Calculated properties

compound; symmetry; system; method; remark; result
Al2PSb; R3m; -3% uniaxial strain along [0001]; WC; -; hole effective mass (harmonic mean over directions) 0.222 m_e
AgCu3I4; P-43m; -; PET-OMAD-S+D3(BJ) (machine-learned potential); -; cell volume per atom 27.0 A^3/atom
Pt2Si3; P-3m1; -; SevenNet-l3i5 (machine-learned potential); without LO-TO splitting; highest optical phonon frequency at Γ 314 cm⁻¹
AuCaAs; P63/mmc; -; rSCAN; -; calculated energy gap 0.00 eV